Task: estimate the DFT-PBE result for K2CuAs in Cmcm (-1.5% biaxial strain in the (001) plane).
Answer: electron band mass 0.28 mₑ

Q: What does DFT (LDA) give for intermetallic Re<sub>3</sub>Mn<sub>3</sub>Sn<sub>2</sub> in Pm?
A: The magnetization M is 0.40 μ_B/atom.